Calculated properties

[DFT (r2SCAN)] tetragonal intermetallic CaLa2Mg3 (space group No. 123): mean Bader charge (Ca) = 1.21 e, mean Bader charge (La) = 0.64 e, mean Bader charge (Mg) = -0.83 e
[DFT (r2SCAN)] orthorhombic intermetallic SrCaPtAu (space group No. 38): mean Bader charge (Sr) = 1.36 e, mean Bader charge (Ca) = 1.40 e, mean Bader charge (Pt) = -1.53 e, mean Bader charge (Au) = -1.23 e
[DFT (r2SCAN)] Y2Pt2O7 (space group Fd-3m): mean Bader charge (Y) = 2.27 e, mean Bader charge (Pt) = 1.63 e, mean Bader charge (O) = -1.11 e
[r2SCAN+rVV10] triclinic C10H10N5O6V (space group No. 2): mean Bader charge (V) = 2.25 e, mean Bader charge (C) = 0.80 e, mean Bader charge (O) = -1.12 e, mean Bader charge (N) = -1.28 e, mean Bader charge (H) = 0.29 e
[DFT (r2SCAN)] monoclinic copper chromium hafnium sulfide CuCrHfS4 (space group No. 8): mean Bader charge (Cu) = 0.59 e, mean Bader charge (Cr) = 1.38 e, mean Bader charge (Hf) = 2.24 e, mean Bader charge (S) = -1.05 e
[DFT (r2SCAN)] monoclinic calcium gold silicide CaAu3Si2 (space group No. 12): mean Bader charge (Ca) = 1.46 e, mean Bader charge (Au) = -0.84 e, mean Bader charge (Si) = 0.53 e
[DFT (r2SCAN)] tetragonal intermetallic Ir5Sn6Bi (space group No. 107): mean Bader charge (Ir) = -1.03 e, mean Bader charge (Sn) = 0.78 e, mean Bader charge (Bi) = 0.46 e
[r2SCAN+rVV10] VF5 (space group Pnma): mean Bader charge (V) = 2.61 e, mean Bader charge (F) = -0.52 e